First-principles data

According to detailed balance with unit sticking on RPBE//rev-vdW-DF2, adsorbed SiO on the Si-terminated (011) facet of IrSi (axes chosen so that b < a < c) (remark: the same calculation in rev-vdW-DF2 missed its lab check on binding energies) has a base-10 logarithm of the desorption rate constant in s⁻¹ at 200 °C of -10.8, a base-10 logarithm of the desorption rate constant in s⁻¹ at 300 °C of -6.0 and a base-10 logarithm of the desorption rate constant in s⁻¹ at 400 °C of -2.6.

At the detailed balance with unit sticking on RPBE//rev-vdW-DF2 level, Br adatom on Si-terminated Mo5Si3(110) (remark: the same calculation in rev-vdW-DF2 missed its lab check on binding energies) shows a base-10 logarithm of the desorption rate constant in s⁻¹ at 200 °C of -16.2, a base-10 logarithm of the desorption rate constant in s⁻¹ at 300 °C of -10.9 and a base-10 logarithm of the desorption rate constant in s⁻¹ at 400 °C of -7.2.

At the detailed balance with unit sticking on RPBE//rev-vdW-DF2 level, MoO2Cl surface species on a Mo3Si(110) slab with silicon termination (remark: the same calculation in rev-vdW-DF2 missed its lab check on binding energies) shows a base-10 logarithm of the desorption rate constant in s⁻¹ at 200 °C of -11.5, a base-10 logarithm of the desorption rate constant in s⁻¹ at 300 °C of -6.3 and a base-10 logarithm of the desorption rate constant in s⁻¹ at 400 °C of -2.6.

According to detailed balance with unit sticking on rev-vdW-DF2, adsorbed AlH2(acac) on the copper (111) surface (acac: acetylacetonate) (remark: this method missed its lab check on binding energies; some starts fell apart, so it may be short-lived) has a base-10 logarithm of the desorption rate constant in s⁻¹ at 200 °C of 3.1, a base-10 logarithm of the desorption rate constant in s⁻¹ at 300 °C of 5.6 and a base-10 logarithm of the desorption rate constant in s⁻¹ at 400 °C of 7.4.